Calculated properties

[r2SCAN+rVV10] MoPtNi4 (F-43m): density of states within about 0.4 eV of the Fermi energy = 0.945 states/eV per atom
[HSE06] Ti2Sn (P63/mmc), Sb substituting for Sn, 12.5% Sb: density of states within about 0.4 eV of the Fermi energy = 0.572 states/eV per atom
[HSE06] NbMoCoAl9 (P312): density of states within about 0.4 eV of the Fermi energy = 0.392 states/eV per atom
[optPBE-vdW] HfTa2Cr8Al (P3m1): density of states within about 0.4 eV of the Fermi energy = 0.829 states/eV per atom
[HSE06] CrB-type NbB, O atom occupying a B lattice site, substituted fraction x = 1/14: density of states within about 0.4 eV of the Fermi energy = 0.249 states/eV per atom
[v2-sregTM] Ta4AlB10 (P6/mmm): density of states within about 0.4 eV of the Fermi energy = 0.257 states/eV per atom
[BEEF-vdW] MnRh2TeO8 (P2/m): density of states within about 0.4 eV of the Fermi energy = 0.406 states/eV per atom, spin polarization near E_F = 0.70 %, largest on-site spin moment = 2.470 μB
[PBEsol] CaCu5-type NdPt5: density of states within about 0.4 eV of the Fermi energy = 1.608 states/eV per atom, spin polarization near E_F = 61.16 %, largest on-site spin moment = 3.167 μB
[HSE06] SrAuZn11 (P-1), neutral Zn vacancy (next to 1 Au, 1 Sr and 12 Zn), 26-atom cell: density of states within about 0.4 eV of the Fermi energy = 0.287 states/eV per atom
[PBEsol] Ti4Rh2Pt2Cu3AgAl4 (I-42m): density of states within about 0.4 eV of the Fermi energy = 0.576 states/eV per atom, alloy formation enthalpy from the P-4m2 parent compounds Ti2RhPtCu2Al2 and Ti2RhPtAg2Al2 = 6.448 meV atom⁻¹
[PBEsol] CrCuAl2 (P4/mmm), Fe atom occupying a Cr lattice site, substituted fraction x = 1/8: density of states within about 0.4 eV of the Fermi energy = 0.559 states/eV per atom, spin polarization near E_F = 2.62 %, total spin moment m_s of the cell = 10.55 μB, largest on-site spin moment = 1.586 μB
[r2SCAN] AuNi5Se8 (F-43m): density of states within about 0.4 eV of the Fermi energy = 0.595 states/eV per atom
[HSEsol] V3Te2 (I4/mmm), S atom occupying a Te lattice site, substituted fraction x = 1/10: density of states within about 0.4 eV of the Fermi energy = 0.540 states/eV per atom
[r2SCAN] MnGaGe (P4/nmm), In atom occupying a Ga lattice site, substituted fraction x = 1/8: density of states within about 0.4 eV of the Fermi energy = 0.433 states/eV per atom, spin polarization near E_F = -26.64 %, total spin moment m_s of the cell = 26.3 μB, largest on-site spin moment = 3.507 μB
[LDA] LaZnAl (Imm2) (remark: doubtful: the average over energy may be far from the value at the Fermi level itself, and can even change the other way): density of states within about 0.4 eV of the Fermi energy = 0.620 states/eV per atom
[HISS] WNi7 (P-6m2): density of states within about 0.4 eV of the Fermi energy = 0.468 states/eV per atom